Computed values

Compound & Space group & Functional & Plasma frequency ω$_p$ of the free electrons [eV] \\
\hline
InSnSb & Pnma & r2SCAN+rVV10, from the optical spectrum & 6.35 \\
Ti$_3$MgLa$_4$O$_{12}$ & P$\bar{1}$, triclinic & r2SCAN, from the optical spectrum & 0.81 \\